DFT results

MACE-MPA-0 (machine-learned potential) gives HgMgSeTe in R3m a volume of 32 Å³ per atom.